Computed values

With r2SCAN+SOC, we obtain for the ScHf₂Si₂(100) surface (space group P4/mbm, tetragonal) (thickness t = 14.0 Å) a near-Fermi-level density of states (DOS, window half-width ≈ 0.2 eV) of 0.963 states/eV per atom.

Calculations on the CaY₂Zn₂(101) surface (space group P4/mbm, tetragonal) (thickness t = 11.8 Å) with LDA yield a near-Fermi-level density of states (DOS, window half-width ≈ 0.2 eV) of 1.259 states/eV per atom.

With HISS, we obtain for the Ir₂ZnGa(110) surface (space group P4/mmm, tetragonal) (thickness t = 8.5 Å) a near-Fermi-level density of states (DOS, window half-width ≈ 0.2 eV) of 0.298 states/eV per atom.

Calculations on the NbRh(010) surface (space group P2₁/m, monoclinic) (thickness t = 9.1 Å) with LDA yield a near-Fermi-level density of states (DOS, window half-width ≈ 0.2 eV) of 1.095 states/eV per atom.

With r2SCAN+SOC, we obtain for Mg₂HfGa₅ (space group I4/mmm, tetragonal) a near-Fermi-level density of states (DOS, window half-width ≈ 0.2 eV) of 0.303 states/eV per atom.

Calculations on the Nb₄W₃(0001) surface (space group R3̄m, rhombohedral) (thickness t = 19.4 Å) with r2SCAN+SOC (remark: doubtful) yield a near-Fermi-level density of states (DOS, window half-width ≈ 0.2 eV) of 0.711 states/eV per atom.

Calculations on the La₂ZnIn(110) surface (space group P4/mmm, tetragonal) (thickness t = 10.6 Å) with r2SCAN+SOC (remark: doubtful: the cells may differ in a second way, such as a distortion that only some of them made, so their differences needn't come from the stated change) yield a near-Fermi-level density of states (DOS, window half-width ≈ 0.2 eV) of 0.809 states/eV per atom.

Calculations on Pd₆AlSn₂ (space group P6̄2m, hexagonal) with PBEsol yield a near-Fermi-level density of states (DOS, window half-width ≈ 0.2 eV) of 0.326 states/eV per atom.

With r2SCAN+SOC, we obtain for Pt4Pd4Bi (space group I4/mmm) a near-Fermi-level density of states (DOS, window half-width ≈ 0.2 eV) of 0.879 states/eV per atom.

Calculations on Sn₂S₂SeTe (space group Pm, monoclinic) with PBEsol+D3(BJ) yield a near-Fermi-level density of states (DOS, window half-width ≈ 0.2 eV) of 0.130 states/eV per atom.

With r2SCAN, we obtain for the Sr₂CuO₂ClBr(100) surface (space group I4mm, tetragonal) (thickness t = 3.9 Å) a near-Fermi-level density of states (DOS, window half-width ≈ 0.2 eV) of 0.213 states/eV per atom.

With PBEsol, we obtain for the AgCu₂Al(110) surface (space group P4mm, tetragonal) (thickness t = 4.3 Å) a near-Fermi-level density of states (DOS, window half-width ≈ 0.2 eV) of 0.527 states/eV per atom.

Calculations on Nb4B2SnGe (space group P-6m2) with BEEF-vdW yield a near-Fermi-level density of states (DOS, window half-width ≈ 0.2 eV) of 0.509 states/eV per atom.

With r2SCAN, we obtain for the Nb₂Mo₃(110) surface (space group P4/mmm, tetragonal) (thickness t = 9.0 Å) a near-Fermi-level density of states (DOS, window half-width ≈ 0.2 eV) of 0.719 states/eV per atom.

Calculations on the In₃Ga₂Te₅(110) surface (space group I4/mmm, tetragonal) (thickness t = 9.1 Å) with HSE06 (remark: doubtful) yield a near-Fermi-level density of states (DOS, window half-width ≈ 0.2 eV) of 0.346 states/eV per atom.

Calculations on the vanadium monoxide(001) surface (space group P4/nmm, tetragonal) (thickness t = 4.5 Å) with mBEEF yield a near-Fermi-level density of states (DOS, window half-width ≈ 0.2 eV) of 0.546 states/eV per atom, a spin polarization near the Fermi level of 66.26 % and a largest on-site spin moment of 2.493 μB.

Calculations on the (001) surface of Au3In (space group Pmmn) (5.1 Å film) with HSE06 yield a near-Fermi-level density of states (DOS, window half-width ≈ 0.2 eV) of 0.329 states/eV per atom.

With PBEsol, we obtain for the PdZrSb₂(100) surface (space group P4/nmm, tetragonal) (thickness t = 8.5 Å) a near-Fermi-level density of states (DOS, window half-width ≈ 0.2 eV) of 0.690 states/eV per atom.

With HSE12s, we obtain for TaNb₂Mo₅ (space group I4/mmm, tetragonal) a near-Fermi-level density of states (DOS, window half-width ≈ 0.2 eV) of 0.459 states/eV per atom.

With PBEsol, we obtain for the LaRhAsF(101) surface (space group P4/nmm, tetragonal) (thickness t = 7.3 Å) a near-Fermi-level density of states (DOS, window half-width ≈ 0.2 eV) of 0.353 states/eV per atom.

Calculations on the Ir₂O₂F₃(001) surface (space group C2/c, monoclinic) (thickness t = 13.6 Å) with r2SCAN yield a near-Fermi-level density of states (DOS, window half-width ≈ 0.2 eV) of 0.460 states/eV per atom.

With optB88-vdW, we obtain for AuCu₂Zn (space group I4̄m2, tetragonal) a near-Fermi-level density of states (DOS, window half-width ≈ 0.2 eV) of 0.292 states/eV per atom and a mean magnitude of the group velocity on the Fermi surface of 11.16 10⁵ m/s.

Calculations on the TiW₃N₄(100) surface (space group Imm2, orthorhombic) (thickness t = 5.7 Å) with r2SCAN+D3(BJ) yield a near-Fermi-level density of states (DOS, window half-width ≈ 0.2 eV) of 0.616 states/eV per atom.

With HSE06, we obtain for V₅Cu (space group Cmmm, orthorhombic) a near-Fermi-level density of states (DOS, window half-width ≈ 0.2 eV) of 0.796 states/eV per atom.